Simulation summary

LiY3Pd2Mg2 (space group R-3m), lattice parameters set to LiY3Pd2Hg2 values by DFT-PBE → mean distance to the nearest neighbour 2.930 Å, mean distance from the Mg site to its 6 nearest neighbours 2.847 Å